Calculated properties

r2SCAN+rVV10 predicts that a single Zr adatom on clean Si(100)-p(2×2) with buckled dimers has a shortest distance to an Si atom at the most stable adsorption site of 2.53 angstrom, a zad − z_top(clean) at the lowest-energy site of 0.70 angstrom, an atoms-in-molecules (AIM) charge at the lowest-energy site of 1.44 e and an absolute value of the Hirshfeld-projected spin moment on the adatom, most stable site of 0.00 μ_B.